Compound, Case, Theory, Remark, Result
"substrate-free Hf₀.₅Zr₀.₅O₂ film with a thickness of 8 cation layers, cut parallel to the (101) plane of the polar Pca21 crystal", "P ∥ c, alt. Hf/Zr planes, O swapped for 2 F on both sides, 1× per side per 37 Å²", HSE06 on r²SCAN+rVV10 geometries, not checked against measurements; it may have no barrier to the lower form; only metastable; the k-mesh can miss a band edge, ionisation energy EI on the P+ side 7.41 eV; ionization potential of the negatively polarized surface 9.40 eV; electron affinity χ of the positively poled surface 3.05 eV; EA of the negatively polarized surface 5.04 eV; calculated electronic band gap (counting any surface states) 4.36 eV
a free-standing (100) film of 6 cation layers cut from non-polar orthorhombic (Pbcn) HfO2, "indexed on a 4.9 × 5.7 × 5.2 Å cell, in-plane lattice relaxed, with areas as cut, bare", r²SCAN+rVV10, not checked against measurements; the k-mesh can miss a band edge, ionisation energy (mean of both faces) 7.86 eV; EA (average of both surfaces) 3.06 eV; calculated electronic band gap (counting any surface states) 4.80 eV
"substrate-free ZrO₂ film with a thickness of 5 cation layers, cut parallel to the (111) plane of the polar Pca21 crystal", "polar axis: c, biaxial strain: -3%, adsorbates per 43 Å² cell: 1 OH⁻ (positive face) + 1 H⁺ (negative face)", r²SCAN+rVV10, the same calculation in HSE06 missed its lab check; sensitive to the arrangement of H; the k-mesh can miss a band edge, ionisation potential from the bulk valence band maximum at the positively polarised face 6.63 eV; bulk-based ionization potential (IP) of the negative polar face 6.71 eV
free-standing (2̄01) nanosheet of β-Ga₂O₃ (C2/m) containing 8 layers of cations, "Miller indices referred to a 12.2 × 3.0 × 5.8 Å cell, clean surface", r²SCAN+rVV10, the same calculation in HSE06 missed its lab check; the k-mesh can miss a band edge, ionisation energy from the bulk band edge (mean of both faces) 8.34 eV
"anatase TiO₂ (112) (bulk I41/amd, free-standing slab, 6 cation layers)", H₂O uptake: 4 per 29 Å² per face, r²SCAN+rVV10, not checked against measurements; some molecules are loosely bound and turn easily; sensitive to the arrangement of H; the k-mesh can miss a band edge, ionisation energy (mean of both faces) 7.30 eV; EA (average of both surfaces) 4.52 eV; calculated electronic band gap (counting any surface states) 2.78 eV